Computed values

Ag₂GaInSe₄ in I4̄ | DFT-r2SCAN | volumetric mass density: 5.62 g/cm^3 | decomposition energy ΔEd (compound minus competing phases): 1 meV/atom | E_coh per atom: 3.17 eV per atom